DFT results

compound, space group, case, theory, formation energy [eV]
BaSrTi₂O₆, Cm, "neutral Ti-site vacancy (VTi) (site 1 of 2), 30-atom cell, from the pure elements", LDA, 15.66